geikielite (MgTiO₃); TASK; computed direct band gap: 4.659 eV; vs experiment: band gap = 3.7 eV (geikielite)